Formula, Symmetry, System, Theory, Remark, Result
CaMgZn2Se4, "Amm2, #38", -, LDA, doubtful, hole effective mass (harmonic mean over directions) 1.628 mₑ
NiC4N2H8O4, C2/m, "sheet, 1 layer", HSEsol, -, hole effective mass (harmonic mean over directions) 0.948 mₑ; maximum site-projected spin moment 1.722 μ_B
Li2BaSiSTe3, Cm, -, r2SCAN, -, hole effective mass (harmonic mean over directions) 0.652 mₑ; Hill-averaged shear modulus GH 14.34 GPa; modulus of elasticity (Hill average) 36.93 GPa; highest Γ-point phonon frequency of the simulation cell 492.8 cm⁻¹; polycrystalline Poisson's ratio ν (Hill average) 0.288; longitudinal wave velocity of the polycrystalline aggregate 3.398 km/s
BaSrBi2NiTe2O12, R3, -, r2SCAN, doubtful, hole effective mass (harmonic mean over directions) 5.112 mₑ
Ba2YO3F, "P4/nmm, #129", -, r2SCAN+D3(BJ), -, hole effective mass (harmonic mean over directions) 1.208 mₑ
PbAt2, R-3m, -, r2SCAN+rVV10, -, hole effective mass (harmonic mean over directions) 0.576 mₑ
Ta2NbSe12I, P-421c, -, r2SCAN, -, hole effective mass (harmonic mean over directions) 1.222 mₑ; highest Γ-point phonon frequency of the simulation cell 311.8 cm⁻¹
HfPtS3Se, Pm, -, rVV10, -, hole effective mass (harmonic mean over directions) 0.901 mₑ; Hill-averaged shear modulus GH 21.83 GPa; modulus of elasticity (Hill average) 55.53 GPa; polycrystalline Poisson's ratio ν (Hill average) 0.272
Se5S3, "P1, #1", -, r2SCAN+D3(BJ), doubtful, hole effective mass (harmonic mean over directions) 0.376 mₑ
Ca4GeTe5, "I4, #79", -, TPSS, -, hole effective mass (harmonic mean over directions) 0.735 mₑ
CdPbO3, R-3, -, mBEEF, -, hole effective mass (harmonic mean over directions) 1.994 mₑ
MgHg2ZnSe4, "I-42m, #121", -, LDA, doubtful: the gap is so narrow that the bands may be inverted, hole effective mass (harmonic mean over directions) 0.075 mₑ